C19H14IN (P-1) / HSE / calculated minimum direct band gap: 3.02 eV / calculated SOC-corrected band gap: 3.02 eV / calculated direct band gap with SOC: 3.02 eV
barium zirconium sulfide (BaZr4S8) (R-3m) / r2SCAN+rVV10 / plasma energy ħω_p: 2.67 eV / rms band velocity at the Fermi level: 4.41 ×10⁵ m/s / figure of merit ρ0λ: 31.4 ×10⁻¹⁶ Ω m² / lowest Drude plasma frequency: 0.71 eV / highest plasma frequency ωp in any direction: 3.23 eV / best-axis ρλ: 21.5 ×10⁻¹⁶ Ω m²
ordered MnSe1.5S0.5 (Pm) / HSE / calculated energy band gap: 0.00 eV
Y-Au-In-Ga compound Y2Au4InGa3 (P-4m2) / r²SCAN / first-neighbor distance r(Au–Ga): 2.45 Å / first-neighbor distance r(Au–In): 2.71 Å / first-neighbor distance r(Y–Ga): 3.25 Å
Y-Ni-Zn compound Y5Ni2Zn (I4/mcm) / r²SCAN / N(EF): 0.94 per eV per atom
CuSc7S5 (Cmcm) / r²SCAN / 3d orbital population per Cu atom (occupied states): 9.7 / EF-referenced center of mass of the occupied Cu 3d partial DOS: -3.25 eV / 3d orbital population per Sc atom (occupied states): 2.0 / EF-referenced center of mass of the occupied Sc 3d partial DOS: -2.84 eV / 3p orbital population per S atom (occupied states): 4.8 / EF-referenced center of mass of the occupied S 3p partial DOS: -5.59 eV
scandium aluminum oxide (Sc3AlO) (Pm-3m) / r²SCAN / N(EF): 0.64 per eV per atom
La-Pt-Cu-Ga compound La2Pt4CuGa3 (P-4m2) / r²SCAN / calculated SOC-corrected band gap: 0.00 eV
strontium magnesium iridium oxide (Sr3MgIrO6) (R-3c) / HSE / largest unsigned sphere-projected magnetic moment among iridium sites: 0.51 Bohr magnetons
Cs2S2O8 (P21/c) / HSE / calculated energy band gap: 6.27 eV
cobalt platinum selenide (CoPtSe4) (P2/m) / r2SCAN+rVV10 / V/N: 19.0 Å³ per atom
Ca2GeS4 (Fddd) / r2SCAN+rVV10 / C11: 79.0 GPa / C12: 29.6 GPa / C13: 40.4 GPa / C22: 87.6 GPa / C23: 29.4 GPa / C33: 100 GPa